{"compound": "(101) face of alpha-cristobalite SiO2 with 2.4 O-bound trimethylsilyl groups and 2.4 OH groups per square nanometre", "system": "Si atom (in C3H9Si; bonded to 3 C, and to O of the surface) of the adsorbed product of the step O-H* + SiMe3(NMe2) → O-SiMe3* + HNMe2, 0.61 nm⁻² coverage", "method": "r²SCAN+rVV10", "remark": "one of several forms of this termination; the product may have lower forms", "d_min(Si–C) [Å]": 1.86, "longest Si–C bond [Å]": 1.87, "adsorbate–substrate bond distance d(Si–O) [Å]": 1.66, "z − z(top heavy atom of the adsorbate-free surface) [Å]": -1.8}